DFT results

| compound | symmetry | system | method | remark | result |
|---|---|---|---|---|---|
| Al2 Cu1 | I4/mcm | dissolved Sb, chemical potentials bounded by the elemental phases or spontaneous vacancy formation, competing compounds not considered | r2SCAN meta-GGA | this method missed its lab check; this route is in doubt | equilibrium activation energy for diffusion by the Al vacancy mechanism, relative to its most stable site (Cu-rich limit) 1.55 eV; equilibrium activation energy Q for diffusion via Al vacancies in the Al-rich limit, measured from its lowest-energy site 1.79 eV |
| Al3 Ti1 | I4/mmm | dissolved Nb, chemical potentials bounded by the elemental phases or spontaneous vacancy formation, competing compounds not considered | optB86b-vdW on r2SCAN geometries | the same calculation in r2SCAN missed its lab check; this route is in doubt | equilibrium activation energy for diffusion by the Al vacancy mechanism, relative to its most stable site (Ti-rich limit) 3.00 eV; equilibrium activation energy Q for diffusion via Al vacancies in the Al-rich limit, measured from its lowest-energy site 5.68 eV |
| NiAl | Pm-3m | dissolved La, rich limits set by the pure elements or spontaneous vacancies, ignoring other compounds | RPBE on r2SCAN geometries | the same calculation in r2SCAN missed its lab check; this route is in doubt | equilibrium activation energy for diffusion by the Al vacancy mechanism, relative to its most stable site (Ni-rich limit) 1.82 eV; equilibrium activation energy Q for diffusion via Al vacancies in the Al-rich limit, measured from its lowest-energy site 2.87 eV |